{"compound": "alpha-germanium selenide", "space_group": "No. 62", "system": "Pt_Ge", "method": "r2SCAN+rVV10 with HSE06 band edges", "remark": "a charge may not be stable; a further charge may be stable", "lower end of the stable charge-state range [e]": -3}
{"compound": "O vacancy with 2 N in place of 2 O beside it near the interface of amorphous ZrO2 on amorphous Al2O3", "system": "0.1 Å deep in a-Al2O3, measured from interface 1", "method": "HISS", "remark": "one site in one model; includes a wider rearrangement of the stack; a lower structure may be missing; involves a charge at which two N have bonded as N2 or its anion; a nearby site is lower; a lower state of another sort isn't counted; not checked against measurements", "passivation reaction energy, atom exchange with N2 and O2 molecules, negative for an exothermic reaction, with the Fermi level at mid-gap of amorphous ZrO2 [eV]": 7.92}
{"compound": "c-boron nitride", "system": "V_N–Si_B pair, charge 0, spin 1, about C3v symmetry, nucleus: N with 3 B at 1.55 to 1.57 Å and 1 Si at 1.85 Å, 1.85 Å from the atom with the most spin, mean of 3 alike", "method": "HSE06", "smallest-magnitude principal value of the ¹⁴N hyperfine tensor [MHz]": 5.38, "principal component of A(¹⁴N) with the second-largest magnitude [MHz]": 5.50, "¹⁴N hyperfine A-tensor eigenvalue with the largest absolute value [MHz]": 8.49, "core spin-polarisation contribution to the ¹⁴N Fermi contact term [MHz]": -0.83}
{"compound": "MoSi2", "space_group": "I4/mmm", "system": "Cr migration by the interstitial mechanism", "method": "r2SCAN", "remark": "not checked against measurements; may not be converged with the cell's size", "formation energy of the highest transition state for Cr migration, referenced to bulk Cr [eV]": 7.13}
{"compound": "aqueous conversion of [Mn(C2H5O7P2)(OH)(H2O)3]⁻ (octahedral, quintet, ligand bound by 2 phosphoryl O, protonated at alcohol O and phosphoryl O) to [Mn(C2H6O7P2)(OH)2(H2O)2]⁻ (octahedral, quintet, ligand bound by 2 phosphoryl O, protonated at alcohol O and phosphoryl O ×2)", "system": "balanced by liquid water; ligand, in any protonation state: 1-hydroxyethane-1,1-diphosphonate", "method": "ωB97M-V/SMD//B3LYP-D4 with no outer waters", "remark": "not checked against measurements", "standard ΔG at 25 °C [kJ/mol]": -1.1}
{"compound": "amorphous In-Ga oxide (In:Ga = 1:2)", "system": "O atom (bonded to 3 Ga; to 1 In and 2 Ga without the defect; 2.60 Å from the defect) at an O vacancy with two H 3.5 and 4.1 Å away (charge 0; as two H on metals; the missing O was bonded to 1 In and 2 Ga; the metals nearest to the vacant site are Ga at 2.0 Å, In at 2.0 Å, Ga at 2.3 Å, In at 3.0 Å and In at 3.5 Å)", "method": "LAK on r2SCAN geometries", "remark": "such values missed their lab check; a learned potential made the glass", "¹⁷O QCC (C_Q) [MHz]": 4.11}
{"compound": "cubic purple plague", "space_group": "No. 225", "system": "vacancy-mediated silicon diffusion, at an Al lattice site with a paired Al vacancy, rich limits bounded by the pure elements or by spontaneously forming vacancies, no competing compounds included", "method": "r2SCAN", "remark": "this method missed its lab check; diffusion in real samples may be far faster", "Q with thermal equilibrium vacancies (Au-rich limit) [eV]": 2.31, "Q with thermal equilibrium vacancies (Al-rich limit) [eV]": 3.04}
{"compound": "clean monoclinic ZrO2(-111) surface", "system": "Si atom (bonded to H and 3 Cl, and to O of the surface) of intact adsorbed SiHCl3, surface coverage 0.75 nm⁻²", "method": "r2SCAN on r2SCAN+rVV10 geometries", "remark": "at best metastable, as a reacted form is lower", "ground-state q_Bader(Si) [e]": 2.91, "Bader charge on Si in the core-hole state, including the charge of the hole [e]": 2.31, "ΔN_Bader of the adsorbate (core-hole state minus ground state, overestimates charge transfer)": 0.36}